| formula | system | functional | remark | In 1s BE shift (initial state only) vs. mean In BE of the defect-free film [eV] | initial-state In 1s core-level shift (CLS) from the same atom's binding energy in the pristine structure [eV] |
|---|---|---|---|---|---|
| amorphous InGaZnO<sub>4</sub> with a low mass density of 4.75 g cm⁻³ | In atom (bonded to 5 O; 3.18 Å from the defect) at an O vacancy holding one H (charge +1; as H on metal; the missing O was bonded to 2 In, 1 Ga and 1 Zn; nearest metals Zn at 2.1 Å, Ga at 2.2 Å, In at 2.6 Å, In at 2.7 Å and Ga at 3.3 Å) | r²SCAN | not checked against measurements; a learned potential made the glass; without the cell's charged background, about 0.2 eV higher per unit of positive charge; with the core hole its sign may differ | -0.24 | 0.20 |